{"formula": "splitting of the Si–Si bond of the SiGe model cluster SiF3-Si(SiH3)2GeH3 on reaction with the F⁻ anion under aqueous conditions", "case": "3 further explicit waters, etchant at 1 mol/L, associative path", "xc": "ωB97M-V/SMD//B3LYP-D4", "remark": "this method missed its lab check; no saddle was found, so a constrained structure stands in for it", "free energy of the Si–F bond-forming transition state TS1 relative to the isolated reactants at 25 °C [kJ mol⁻¹]": 27.0}
{"formula": "acid hydrolysis of the Si-O bond in Si(OH)2F-OH by aqueous H3O⁺", "case": "3 further explicit waters, etchant at 1 mol/L, associative path", "xc": "PBE0-D3(BJ)/SMD//B3LYP-D4", "remark": "this method missed its lab check; in ωB97M-V/SMD it lies below a neighboring minimum, so is no barrier from that side; probably too high, as the hydronium must stay beside the bond", "free energy of the Si–O bond-forming transition state TS1 relative to the isolated reactants at 25 °C [kJ mol⁻¹]": 62.1, "G(TS2) − G(separated reactants) for H transfer at 25 °C [kJ mol⁻¹]": 58.2, "TS3 free energy referenced to the free reactants (H transfer, 25 °C) [kJ mol⁻¹]": 59.4}